First-principles data

rev-vdW-DF2 gives the reaction CH2C(C)CH* → CH2CC* + CH* on Al-terminated RuAl(100) precovered with 1.9 tmm per nm² (1.07 nm² cell, tmm: trimethylenemethane) (remark: not checked against measurements) a ΔE_rxn (species adsorbed separately) of 0.26 eV.
rev-vdW-DF2 gives the reaction WOCl* → WCl* + O* on W(110) (remark: this method puts whole depositions too far uphill) a ΔE_rxn (species adsorbed separately) of 0.06 eV.
r²SCAN+rVV10//rev-vdW-DF2 gives the reaction RuCp(CO)* → Ru(Cp)* + CO* on Ru(10-15) (remark: this method puts whole depositions too far uphill) a ΔE_rxn (species adsorbed separately) of -0.23 eV.
r²SCAN+rVV10 predicts that the reaction MoO2Cl2 → MoO2Cl* + Cl* at a full inhibitor layer of butylamine (bound by BuNH2 → C4H10N* + ½ H2; 5.9 per nm²), less one molecule per cell, on bare Mo(110) surface (slab cell with a surface area of 1.54 nm²) (remark: not checked against measurements; the inhibitors move aside, over an unknown barrier) has an energy of the adsorbed products relative to the separated reactants of -4.18 eV.
r²SCAN+rVV10 predicts that the etch step (*N)2(*NH)Zr(NH2) + HF(g) → (*N)2(*NH)ZrF + NH3(g) (HF replacing NH2; Zr in place of the reacting Si atom; the site also has a dative bond to *NH) on β-Si3N4(0001) surface with 6.0 NH2 groups and 6.0 NH groups per nm² (1.50 nm² slab model) (remark: not checked against measurements) has a reaction energy from separated reactants to separated products of -1.42 eV, an energy of the adsorbed products relative to the separated reactants of -1.88 eV and a desorption energy E_des of the volatile product of 0.46 eV.
rev-vdW-DF2//r²SCAN+rVV10 gives the reaction C3H9OSi* + H* → C3H10OSi at a full inhibitor layer of (diethylamino)trimethylsilane (bound by SiMe3(NEt2) + H* → SiC3H9* + C4H11N; 2.8 per nm²) on amorphous SiO2 surface with an OH density of 4.1 nm⁻² (slab cell with a surface area of 1.45 nm²) (remark: r2SCAN+rVV10 missed its lab check on layers' densities and losses; one patch of a glass that a learned potential made; the slab has a lower form) a reaction energy ΔE, products in the adsorbed state of 1.33 eV, a reaction energy to the separated products of 1.95 eV and an energy required to desorb the gaseous product of 0.62 eV.
r²SCAN+rVV10//rev-vdW-DF2 predicts that the reaction NH* + O* → OH* + N* on Si-terminated C54-TiSi2(111) (remark: not checked against measurements) has a ΔE_rxn (species adsorbed separately) of 0.38 eV.
rev-vdW-DF2 predicts that the elementary step CH2NCHC(CH2)O* + O* → CH2C(O)CHNCH* + OH* on Cu(111) (remark: not checked against measurements) has a ΔE_rxn (species adsorbed separately) of 0.19 eV.
optB88-vdW//rev-vdW-DF2 predicts that the splitting of adsorbed SiCl2CH3 into adsorbed SiClCH3 and one chlorine adatom on the silicon-terminated (210) face of TiSi (axis lengths b < c < a) (remark: not checked against measurements) has a ΔE_rxn (species adsorbed separately) of -0.01 eV.
r²SCAN+rVV10//rev-vdW-DF2 gives dissociation of adsorbed SiCH₃ into adsorbed CH₃ and an adsorbed Si atom on Si-terminated TaSi₂(101̄2) (remark: not checked against measurements) a ΔE_rxn (species adsorbed separately) of 0.22 eV.
RPBE//rev-vdW-DF2 gives the loss of one H atom from adsorbed CH3OH to the N/Ti-terminated TiN(100) surface, leaving CH3O* and H* (remark: not checked against measurements) a ΔE_rxn (species adsorbed separately) of -0.29 eV.
r²SCAN on r²SCAN+rVV10 geometries predicts that the reaction Si-C + HF → Si-F + H-C of one molecule with one Si-C bond in a-SiCN:H (39 at.% H, Si36N22C28H54) (attack at Si bearing 1 H, 1 N and 2 C, on one 1.89 Å bond picked for its low-lying product, the leaving C linked to 1 H and 3 Si at 90°, 110° and 146° to the bond) (remark: the same calculation in r2SCAN+rVV10 missed its lab check on reaction energies; the glass is a bond-switching model) has a product-state energy with the free molecule plus empty glass as the zero of energy (negative = more stable) of -2.54 eV.
r²SCAN+rVV10//rev-vdW-DF2 predicts that the reaction SiH3OCH(CH2N(CH3)2)(CH3)* → dmap* + SiH3* on Ni/Si-terminated NiSi(010) (axes b < a < c) (dmap: 1-dimethylamino-2-propoxide) (remark: not checked against measurements; a pose with a barely broken bond is lower) has a ΔE_rxn (species adsorbed separately) of -0.86 eV.
optB88-vdW//rev-vdW-DF2 gives the surface reaction Al(N(CH3)2)2(ads) + TiF4(ads) → Al(N(CH3)2)2F(ads) + TiF3(ads) on Al-terminated Al3Ti(110) (remark: this method puts whole depositions too far uphill) a ΔE_rxn (species adsorbed separately) of 0.35 eV.
ωB97M-V//r²SCAN+rVV10 predicts that the reaction O-H* + Hf(NMe2)4 → O-Hf(NMe2)3* + HNMe2 (Hf(NMe2)4 = tetrakis(dimethylamido)hafnium) at a full inhibitor layer of (dimethylamino)trimethylsilane (bound by SiMe3(NMe2) + H* → SiC3H9* + C2H7N; 2.5 per nm²), less one molecule per cell, on amorphous HfO2 with 6.7 OH per nm² (1.19 nm² cell) (remark: not checked against measurements; one patch of a glass that a learned potential made) has an energy of the adsorbed products relative to the separated reactants of -1.91 eV and a reaction energy from the separated reactants to the separated products of -1.66 eV.
r²SCAN+rVV10 predicts that the reaction O-H* + O-SiH2(NHtBu)* → (O)2SiH2* + tBuNH2 (later ligand exchange; following O-H* + SiH2(NHtBu)2 → O-SiH2(NHtBu)* + tBuNH2; the grafted Si is bonded to one O of the surface) on hydroxylated α-Al2O3(0001), with 15.3 bridging OH per nm² (1.37 nm² cell) (remark: not checked against measurements) has a reaction energy to separated products at the most favorable site found of 0.52 eV.
r²SCAN+rVV10 predicts that the reaction Al-N + H2O → Al-OH + H-N of one molecule with one Al-N bond in amorphous Al3O3N (at one 1.82 Å bond picked as typical, with the attacked Al bonded to 2 O and 2 N, and the leaving N to 4 Al at angles of 106°, 115° and 127° to the bond) (remark: this method missed its lab check on reaction energies; a learned potential made the glass; other bonds change too; the search is unsure in glasses with a metal; the attacked bond doesn't fully break) has a product-state energy with the free molecule plus empty glass as the zero of energy (negative = more stable) of 0.00 eV.
optB88-vdW//rev-vdW-DF2 gives the reaction Al(N(CH3)2)2(Me-amd)* → Al(N(CH3)2)(Me-amd)* + N(CH3)2* on Al/Ir-terminated IrAl(110) (Me-amd: N,N'-dimethylacetamidinate) (remark: this method puts whole depositions too far uphill) a ΔE_rxn (species adsorbed separately) of -0.14 eV.
r²SCAN+rVV10 gives the reaction O-H* + Ru(tmm)(CO)3 → O-Ru(CO)3(tmm·H)* (Ru(tmm)(CO)3 = tricarbonyl(trimethylenemethane)ruthenium) at a full inhibitor layer of butanethiol (bound by BuSH + OH* → C4H9S* + H2O; 3.0 per nm²) on hydroxylated monoclinic ZrO2(-111) with 4.5 bridging OH nm⁻² (slab cell with a surface area of 1.33 nm²) (remark: not checked against measurements; other bonds change too) an energy of the adsorbed products relative to the separated reactants of -0.06 eV.
r²SCAN+rVV10 predicts that the reaction GaCl3(g) → GaCl2* + Cl* (dissociative adsorption) at the two atoms of one dimer (bare Si and bare Si) on otherwise hydrogen-covered silicon (001)-(2×1) surface (lateral cell area of 2.36 nm²) (remark: not checked against measurements) has a ΔE_rxn from the separated reactants to the product of -2.85 eV.
optB88-vdW//rev-vdW-DF2 predicts that the reaction CH3O* → CH3* + O* on Si-terminated CoSi2(111) (remark: not checked against measurements) has a ΔE_rxn (species adsorbed separately) of -0.34 eV.
RPBE//rev-vdW-DF2 predicts that the reaction Al(C2H5)2(dmap)* → Al(C2H5)(dmap)* + C2H5* on Al/Ni-terminated NiAl(110) (dmap: 1-dimethylamino-2-propoxide) (remark: this method puts whole depositions too far uphill) has a ΔE_rxn (species adsorbed separately) of -0.38 eV.
r²SCAN+rVV10//rev-vdW-DF2 gives the splitting of surface-bound HI into adsorbed hydrogen and iodine atoms on Al-terminated CuAl2(001) in the θ phase (remark: not checked against measurements) a ΔE_rxn (species adsorbed separately) of -1.65 eV.
rev-vdW-DF2//r²SCAN+rVV10 predicts that the reaction Cl(g) + H* → HCl(g) (abstraction by a radical) at a surface Ge atom next to Ge on H-covered Si(001)-2×1 (2.36 nm² cell) (remark: not checked against measurements) has a reaction energy from separated reactants to separated products of -1.46 eV, a reaction energy ΔE, separated reactants → adsorbed products (before desorption) of -1.68 eV and an energy of desorption of the gaseous product of 0.22 eV.